{"formula": "BaNi2B2C2", "sg": "I4/mmm", "xc": "GGA-PBE", "ΔEf [eV/atom]": -0.10}
{"formula": "GaHfF7", "sg": "C2/m", "xc": "r²SCAN", "ΔEf [eV/atom]": -3.52}
{"formula": "NaYGeS4", "sg": "P2_1", "xc": "r²SCAN", "ΔEf [eV/atom]": -1.38}
{"formula": "Ac3Ir", "sg": "P-3m1", "xc": "r²SCAN", "ΔEf [eV/atom]": -0.44}
{"formula": "CuSi2P3", "sg": "Imm2", "xc": "HSE06+D3", "ΔEf [eV/atom]": -0.25}
{"formula": "HgBeCl3", "sg": "C2/m", "xc": "r2SCAN+rVV10", "ΔEf [eV/atom]": -1.28}
{"formula": "Na3PO2S2", "sg": "Cm", "xc": "r2SCAN+rVV10", "ΔEf [eV/atom]": -1.72}
{"formula": "Na2MgNi3O8", "sg": "R-3m", "xc": "r2SCAN+U", "ΔEf [eV/atom]": -1.38}
{"formula": "Ga2Te5", "sg": "I4/m", "xc": "r2SCAN+rVV10", "ΔEf [eV/atom]": -0.29}
{"formula": "layered perovskite Sr2Nb2O7", "sg": "Cmc2_1", "xc": "r²SCAN", "ΔEf [eV/atom]": -3.20}
{"formula": "Tl2HgI4", "sg": "I-42m", "xc": "r2SCAN+rVV10", "ΔEf [eV/atom]": -0.56}
{"formula": "LiLu2Ir", "sg": "Fm-3m", "xc": "GGA-PBEsol", "ΔEf [eV/atom]": -0.62}